First-principles data

Within DFT-PBE, RuWCN [Pmn21] (remark: doubtful: it includes the strain energy of another functional's geometry) is found to have a formation energy from the elements of 0.12 eV atom⁻¹.

Within DFT-PBEsol, SnNi$_{2}$Au [P$\bar{6}$m2] is found to have a formation energy from the elements of 0.00 eV atom⁻¹.

Al$_{4}$Co$_{6}$TiTa [Pmm2] was studied in DFT-PBE, where its formation energy from the elements equals -0.51 eV atom⁻¹.

Within DFT (r2SCAN), B2 TlMg is found to have a formation energy from the elements of -0.03 eV atom⁻¹. In experiments on it, the formation enthalpy is -12 kcal/mol (298 K).

Within LAK, TiTaNb2N4 [R-3m] (remark: doubtful: it includes the strain energy of another functional's geometry) is found to have a formation energy from the elements of -1.17 eV atom⁻¹.

Within DFT-PBE, CoMo [R$\bar{3}$m] (remark: not the ground state) is found to have a formation energy from the elements of 0.26 eV atom⁻¹.

Within DFT (r2SCAN), Ga$_{2}$Cd$_{3}$Pt$_{3}$ [Pmm2] (remark: doubtful: it includes the strain energy of another functional's geometry) is found to have a formation energy from the elements of -0.30 eV atom⁻¹.

Within DFT-PBE, AlSc$_{2}$YN$_{4}$ [P4/mmm] is found to have a formation energy from the elements of -1.54 eV atom⁻¹.

Within r2SCAN+rVV10, hexagonal BaVS3 [P63/mmc] (remark: doubtful: it includes the strain energy of another functional's geometry) is found to have a formation energy from the elements of -1.73 eV atom⁻¹.

Within DFT-PBEsol, CoNi3SiGe3 [Pm] is found to have a formation energy from the elements of -0.42 eV atom⁻¹.

Sn$_{2}$GeSiO$_{8}$ [I$\bar{4}$] was studied in DFT-PBEsol, where its formation energy from the elements equals -1.83 eV atom⁻¹.

HfCaS$_{3}$ [P3m1] was studied in PET-MAD-S 1.6 (machine-learned potential) (remark: doubtful: it relaxed to a cell whose proportions differ from the given one's by over 8%), where its formation energy from the elements equals -1.82 eV atom⁻¹.

Within rev-vdW-DF2, ordered Sc$_{2}$Se$_{1.5}$Te$_{1.5}$ [C2/m] is found to have a formation energy from the elements of -1.42 eV atom⁻¹.

NdNi2Ge2 [#139] was studied in PET-OMat-S (machine-learned potential), where its formation energy from the elements equals -0.69 eV atom⁻¹.

Within PET-OMat-S (machine-learned potential), MnTl$_{2}$GeTe$_{4}$ [I$\bar{4}$2m] is found to have a formation energy from the elements of -0.21 eV atom⁻¹.

Bi$_{2}$LiNaSe$_{4}$ [P4mm] was studied in WC (remark: doubtful: it includes the strain energy of another functional's geometry), where its formation energy from the elements equals -0.65 eV atom⁻¹.

GaMg$_{3}$N [Pm$\bar{3}$m] was studied in PET-MAD-S 1.6 (machine-learned potential), where its formation energy from the elements equals -0.49 eV atom⁻¹.

ZnCdCu4Si2Se8 [Pm] was studied in PET-OMat-S+D3(BJ) (machine-learned potential), where its formation energy from the elements equals -0.34 eV atom⁻¹.

Within MACE-MPA-0 (machine-learned potential), Al$_{2}$NP [P3m1] is found to have a formation energy from the elements of -0.80 eV atom⁻¹.

AuTi$_{3}$La$_{2}$Si$_{4}$ [P$\bar{4}$m2] was studied in DFT-PBE (remark: doubtful: it includes the strain energy of another functional's geometry), where its formation energy from the elements equals -0.67 eV atom⁻¹.

Within PET-OMAD-S (machine-learned potential), Al$_{5}$NP$_{2}$As$_{2}$ [R3m] is found to have a formation energy from the elements of -0.47 eV atom⁻¹.

Li4V2Ga [Pbam] was studied in DFT-PBE, where its formation energy from the elements equals 0.32 eV atom⁻¹.

Within PET-OMat-S (machine-learned potential), PbSn$_{2}$Si$_{5}$ [Pm] is found to have a formation energy from the elements of 0.20 eV atom⁻¹.

SnZn$_{2}$SiN$_{4}$ [Pc] was studied in DFT-PBEsol (remark: doubtful: it includes the strain energy of another functional's geometry), where its formation energy from the elements equals -0.41 eV atom⁻¹.

Co$_{9}$NbTaTi [P4mm] was studied in SevenNet-0 (machine-learned potential), where its formation energy from the elements equals -0.24 eV atom⁻¹.

Within SevenNet-l3i5 (machine-learned potential), NiAgCu4 [Pm] is found to have a formation energy from the elements of 0.08 eV atom⁻¹.

Within r2SCAN+rVV10, ZrSSe [P3m1] is found to have a formation energy from the elements of -1.72 eV atom⁻¹.

gamma′-Fe$_{2}$Ni$_{2}$N was studied in DFT-PBE (remark: doubtful: it includes the strain energy of another functional's geometry), where its formation energy from the elements equals -0.04 eV atom⁻¹.

Within SCAN, HfZrTiN3 [P3m1] (remark: doubtful: it includes the strain energy of another functional's geometry) is found to have a formation energy from the elements of -1.96 eV atom⁻¹.

Within DFT-PBE, Mn6PAs3 [Cmc21] is found to have a formation energy from the elements of -0.22 eV atom⁻¹.

K$_{2}$SeBr$_{6}$ [Fm$\bar{3}$m] was studied in DFT-PBEsol, where its formation energy from the elements equals -1.06 eV atom⁻¹.

Within revTPSS, LiLu4AlTe8 [F-43m] (remark: doubtful: it includes the strain energy of another functional's geometry) is found to have a formation energy from the elements of -1.15 eV atom⁻¹.